First-principles data

ordered Al0.75In0.25N in Pm-3m by LAK (remark: doubtful: it includes the strain energy of another functional's geometry) -> mixing energy relative to AlN and InN in the Fm-3m structure 311.8 meV/atom